compound & symmetry & case & functional & result \\
\hline
orthorhombic V$_{4}$SO$_{7}$ & Imm2 & pair in the close arrangement & DFT-PBEsol & lattice constant a 6.307 Å; lattice constant b 11.62 Å; lattice constant c 6.874 Å; shortest distance between the two S atoms 2.582 Å \\
tetragonal Lu$_{2}$Au$_{2}$In & P4/mbm & - & DFT-r2SCAN & lattice constant a 7.758 Å; lattice constant c 3.680 Å; density 12.88 g/cm³; mean distance to the nearest neighbour 2.903 Å; shortest distance between two atoms 2.858 Å \\